DFT results

underdense amorphous InGaZnO4 of density 5.53 g/cm³, O atom (bonded to 2 Ga and 1 Zn; 3.97 Å from the defect) at an O vacancy (charge +2; the missing O was bonded to 2 In and 1 Ga; nearest metals In at 2.2 Å, Ga at 2.3 Å, In at 2.4 Å, In at 3.3 Å and Ga at 3.6 Å)
functional: DFT (r2SCAN)
remark: such values missed their lab check; a learned potential made the glass
¹⁷O C_Q: 5.94 MHz
η (EFG): 0.63